[HSE06 hybrid DFT] Mg₃IrAu₂ (P4/mmm, no. 123), (110) slab, 11.0 Å film (remark: doubtful: it includes the strain energy of another functional's geometry): specific surface energy = 1.28 J m-2
[PET-OMAD-S+D3(BJ) (machine-learned potential)] Hg₃ZnTe₄ (R3m, no. 160), (11-20) slab, 11.3 Å film: specific surface energy = 0.40 J m-2
[HSE06 hybrid DFT] CaAg₂S₂ (P-3m1, no. 164), (11-20) slab, 10.3 Å film: specific surface energy = 0.61 J m-2
[DFT (PBEsol)] Pb₃S₂Te (C2/c, no. 15), (010) slab, 6.5 Å film: specific surface energy = 0.50 J m-2
[vdW-DF-C09] LaIrAl₃ (I4mm, no. 107), (100) slab, 4.3 Å film (remark: doubtful: it includes the strain energy of another functional's geometry): specific surface energy = 1.68 J m-2
[r2SCAN meta-GGA] V₆Fe₇ (R-3m, no. 166), (10-11) slab, 11.8 Å film (remark: doubtful): specific surface energy = 2.47 J m-2
[DFT (PBEsol)] CaAgSb (Pnma, no. 62), (010) slab, 6.8 Å film: specific surface energy = 0.84 J m-2
[PET-MAD-S 1.6 (machine-learned potential)] PdSn (P6₃/mmc, no. 194), (10-10) slab, 14.1 Å film: specific surface energy = 0.92 J m-2
[r2SCAN meta-GGA] SrLa₇ (Immm, no. 71), (010) slab, 11.4 Å film: specific surface energy = 0.74 J m-2
[r2SCAN meta-GGA] Ir8Al (I4/mmm), (001) surface, 5.8 Å film: specific surface energy = 2.91 J m-2
[optB88-vdW] HgGa₄P₄Se (R3m, no. 160), (11-20) slab, 7.8 Å film (remark: doubtful: it includes the strain energy of another functional's geometry): specific surface energy = 0.72 J m-2
[HSE12s] Pd₂AuCu₃ (P4/mmm, no. 123), (110) slab, 6.4 Å film (remark: doubtful: it includes the strain energy of another functional's geometry): specific surface energy = 1.20 J m-2
[r2SCAN meta-GGA] Y₂PdCuAl₄ (Amm2, no. 38), (010) slab, 10.6 Å film: specific surface energy = 1.58 J m-2
[optPBE-vdW] MgHf4Zn5 (P4/mmm), (110) surface, 9.1 Å film (remark: doubtful: it includes the strain energy of another functional's geometry): specific surface energy = 1.51 J m-2
[DFT (PBEsol)] CeRuAsO (P4/nmm, no. 129), (100) slab, 4.1 Å film: specific surface energy = 1.45 J m-2
[MEAM (force field)] VPd (P4/nmm, no. 129), (001) slab, 17.8 Å film: specific surface energy = 2.47 J m-2
[r2SCAN meta-GGA] InAlBSb₃ (Imm2, no. 44), (010) slab, 6.2 Å film: specific surface energy = 0.57 J m-2
[r2SCAN meta-GGA] Co₂GaAl (Fm-3m, no. 225), (110) slab, 10.0 Å film (remark: doubtful: it includes the strain energy of another functional's geometry): specific surface energy = 2.05 J m-2
[HISS] Ti₅Te₄ (I4/m, no. 87), (110) slab, 21.4 Å film (remark: doubtful: it includes the strain energy of another functional's geometry): specific surface energy = 0.38 J m-2
[r2SCAN meta-GGA] Pb₃SnS₄ (P2₁/m, no. 11), (010) slab, 8.3 Å film: specific surface energy = 0.18 J m-2
[HSE06 hybrid DFT] HfNbWC₃ (P3m1, no. 156), (11-20) slab, 7.9 Å film (remark: doubtful: it includes the strain energy of another functional's geometry): specific surface energy = 3.17 J m-2
[r2SCAN+rVV10] Ni₃Sn₂Sb₂ (Cm, no. 8), (010) slab, 10.1 Å film: specific surface energy = 1.16 J m-2
[HSE06 hybrid DFT] Nb₆MoCr (I4/mmm, no. 139), (100) slab, 6.8 Å film (remark: doubtful: it includes the strain energy of another functional's geometry): specific surface energy = 2.20 J m-2
[HISS] β-NaFeO2-type magnesium tin nitride, (100) slab, 5.9 Å film (remark: doubtful: it includes the strain energy of another functional's geometry): specific surface energy = 1.77 J m-2